First-principles data

SevenNet-0 (machine-learned potential) predicts that In2MgSr (space group Fm-3m) has a bulk modulus of 34 GPa.
DFT (PBEsol) gives GaNiPt (space group P63/mmc) a bulk modulus of 216 GPa.
r2SCAN meta-GGA gives AgBHg2Se4 (space group I-4) a lattice constant a of 5.808 Å, a lattice constant c of 11.45 Å, a density of 7.186 g/cm³ and a mean distance to the nearest neighbour of 2.303 Å.
PET-OMAD-S (machine-learned potential) predicts that Al (space group Cmcm) (remark: without LO-TO splitting) has a highest zone-center phonon of 344 cm-1.
MACE-MPA-0 (machine-learned potential) predicts that Cr5Ti (space group C2/m) (biaxially strained by -1.6% in the (010) plane) has a lowest optical phonon at the zone centre (negative if imaginary) of 177.2 cm⁻¹.
r²SCAN+rVV10 predicts that Ni4AlGe3 (space group Im-3m) has a formation energy of -0.2 eV/atom.
r2SCAN meta-GGA predicts that AlB5N6 (space group P3m1) (at p = 2.5 GPa) has a change in volume of -0.728 %.
WC gives wurtzite GaN (space group P63mc) (+2% biaxial strain in the (10-10) plane) a calculated smallest direct gap of 1.504 eV. In the lab, unstrained GaN (hexagonal, P63mc) shows a band gap of 3.36 eV (300 K).
rSCAN gives Ge3Ni2Ru2SiSr2 (space group C2) (remark: doubtful: it includes the strain energy of another functional's geometry) an energy of mixing from SrNiRuGe2 and SrNiRuSi2 in the I-4m2 structure of -2.250 meV/atom.
HSE06 hybrid DFT gives BFe (space group Cmcm) (biaxially strained by -1.2% in the (001) plane) a calculated band gap of 0.0 eV. Experimentally, unstrained BFe (Pnma) has a band gap of 0 eV (a metal, no gap).
HSE06 hybrid DFT gives HgSeTe2Zn2 (space group Imm2) a formation energy of -0.5 eV/atom.
DFT (PBEsol) predicts that Al2Se4Te (space group I4/m) has a bulk modulus of 24 GPa.